ordered Hf0.5Zr0.25Ti0.25O2 [Pmm2] (pressurized to 4.5 GPa) was studied in HSEsol, where its calculated minimum vertical band gap equals 4.456 eV.